DFT results

formula; symmetry; method; result
monoclinic La₈AuGa₂ intermetallic; C2/m, no. 12; r²SCAN; bulk modulus 38 GPa
monoclinic protactinium tin iodide (PaSnI₆); C2/m, no. 12; r2SCAN+rVV10; "n(Pa 6d) per atom summed over filled states 2.4; n(Pa 5f) per atom summed over filled states 1.8; occupied Pa 5f band center relative to the valence band maximum -0.86 eV; n(Sn 5s) per atom summed over filled states 1.9; occupied Sn 5s band center relative to the valence band maximum -6.17 eV; n(Sn 5p) per atom summed over filled states 1.6"
hexagonal barium palladium oxide (BaPdO₃); P6₃mc, no. 186; r²SCAN; "dNN(Pd–O) 2.01 angstrom; dNN(Ba–O) 2.79 angstrom"
rhombohedral sodium palladium fluoride (NaPdF₆); R-3, no. 148; r²SCAN; net magnetic moment μ 0.12 μ_B/atom
C24H21F2NO3; P1; r2SCAN+rVV10; bulk modulus 14 GPa
tetragonal MnAg₂Au intermetallic; I-4m2, no. 119; r²SCAN; "manganese electric field gradient (Vzz) 0.19 ×10²¹ V/m²; EFG asymmetry parameter η at the Mn site 0.68; Mn quadrupolar coupling magnitude 1.51 MHz; highest zero-field quadrupole resonance frequency of the Mn nuclei 0.423 MHz"
triclinic LuMoO₄Cl; P-1, no. 2; r2SCAN shifted to the HSE06 gap; "refractive index n at 47° from [010] (λ = 589 nm) 1.98; RI at 589 nm (25° from the c axis) 2.05; index of refraction at 589 nm along another principal axis inclined at 47° to b 2.07"
Ti3Ir2Zn; P4/mmm; r²SCAN; "small-sphere absorption in water over the 400–700 nm range 13 μm²/μm³; small-sphere absorption in water over the 700–1350 nm range 5.5 μm²/μm³"